| formula | case | functional | remark | cation layer 1–2 spacing change vs. bulk (layer 1 at surface, avg. of both sides) [%] | cation layer 2–3 spacing change vs. bulk (layer 1 at surface, avg. of both sides) [%] | cation layer 3–4 spacing change vs. bulk (layer 1 at surface, avg. of both sides) [%] |
|---|---|---|---|---|---|---|
| antipolar Pbca HfO₂ (100) slab in vacuum (6 cation layers) | indexed on a 10.0 × 5.2 × 5.0 Å cell, with 2 NH3 taken up on each face per 26 Å² cell | r2SCAN+rVV10 | not checked against measurements | -0.6 | 0.0 | -0.1 |
| a free-standing (001) film of 6 cation layers cut from tetragonal (P42/nmc) ZrO2 | indexed on a 3.6 × 3.6 × 5.2 Å cell, with 1 × (O replaced by 2 F) on each face per 26 Å² cell | r2SCAN+rVV10 | not checked against measurements; the film left that phase as it relaxed, and what it became depends on the search | 1.6 | 1.4 | 1.4 |